In experiments on LiAl (Fd-3m), a = 6.373 Å (cubic) and the density is 1.725 g/cm³ (δ, cubic). We ran PBEsol on beta-LiAl (Fd-3m) and found that its lattice constant a is 6.320 Å, its density is 1.785 g/cm³, its mean distance to the nearest neighbour is 2.737 Å, its shortest distance from Al to its first shell of neighbours is 2.737 Å and its longest distance from Al to its first shell of neighbours is 2.737 Å.
We ran PBE on ZnYbS2 (R-3m) (pressurized to 2 GPa) and found that its lattice constant a is 3.800 Å, its lattice constant c is 18.17 Å, its density is 6.635 g/cm³, its mean distance to the nearest neighbour is 2.625 Å, its shortest distance from Zn to its first shell of neighbours is 2.582 Å and its longest distance from Zn to its first shell of neighbours is 2.582 Å.
When NiTmB4 (Pbam) is calculated with PBE, the lattice constant a is 5.863 Å, the lattice constant b is 11.38 Å and the lattice constant c is 3.382 Å.
When NiHfGeSi (Pm) is calculated with PBE, the lattice constant a is 6.128 Å, the lattice constant b is 3.068 Å, the lattice constant c is 6.738 Å, the density is 8.859 g/cm³, the mean distance to the nearest neighbour is 2.469 Å and the β of the conventional cell is 90.44 °.
We ran PBEsol on W3MoO12 (I4mm) (at 6 GPa) and found that its lattice constant a is 7.467 Å, its lattice constant c is 7.744 Å, its density is 6.457 g/cm³, its mean distance to the nearest neighbour is 1.819 Å, its shortest distance from Mo to its first shell of neighbours is 1.734 Å and its longest distance from Mo to its first shell of neighbours is 1.878 Å.
We ran r2SCAN on Si8C3Ge5 (Pm) (pressurized to 8 GPa) and found that its lattice constant a is 5.858 Å, its lattice constant b is 3.571 Å, its lattice constant c is 12.28 Å, its density is 4.033 g/cm³, its mean distance to the nearest neighbour is 2.075 Å and its shortest distance from C to its first shell of neighbours is 1.873 Å.
In the lab, unstrained CuAl (η, C2/m) shows a density of 5.31 g/cm³. We ran r2SCAN on eta2-CuAl (C2/m) (+4.5% uniaxial strain parallel to [001]) and found that its lattice constant a is 12.12 Å, its lattice constant b is 4.016 Å, its lattice constant c is 7.163 Å, its density is 5.362 g/cm³, its mean distance to the nearest neighbour is 2.462 Å and its shortest distance from Al to its first shell of neighbours is 2.382 Å.
In the lab, Bi (phase not stated) at ambient pressure shows a density of 9.8 g/cm³ (solid phase). We ran PBE on simple cubic Bi (Pm-3m) (at 1 GPa) and found that its lattice constant a is 3.252 Å, its density is 10.09 g/cm³, its mean distance to the nearest neighbour is 3.252 Å, its shortest distance from Bi to its first shell of neighbours is 3.252 Å, its longest distance from Bi to its first shell of neighbours is 3.252 Å and its change in volume is -2.009 %.